Calculated properties

Formula & Space group & Theory & Remark & Energy of mixing from Tl2SnCl6 and Cs2SnCl6 in the Fm-3m structure [meV/atom] \\
\hline
Cs3TlSn2Cl12 & P-4m2 & r2SCAN & - & 3.132 \\
CsTlSnCl6 & F-43m & PET-OMAD-S (machine-learned potential) & doubtful: the cell and its end members may not have kept one structure & 5.518 \\